[r²SCAN-D4//ωB97X-D3(BJ)] gas-phase dissociative electron attachment e⁻ + BMe(NMe2)2 → BMe(NMe2) + NMe2⁻ (remark: not checked against measurements): thermochemical reaction threshold ΔE(0 K) = 3.84 eV
[CCSD(T)//ωB97X-D3(BJ)] gas-phase DI channel e⁻ + GeF2(OH) → 2e⁻ + GeF(OH)⁺ + F (remark: not checked against measurements): thermochemical reaction threshold ΔE(0 K) = 13.59 eV
[B2GP-PLYP-D3(BJ)//ωB97X-D3(BJ)] gas-phase ion-pair formation e⁻ + W(O)Me → WMe⁺ + O⁻ + e⁻ (remark: not checked against measurements): thermochemical reaction threshold ΔE(0 K) = 13.39 eV
[ωB97M-V//ωB97X-D3(BJ)] dissociative attachment process e + TeO2Cl → O + TeOCl⁻ in the gas phase (remark: not checked against measurements; a ground state's spin is unsure): thermochemical reaction threshold ΔE(0 K) = 0.06 eV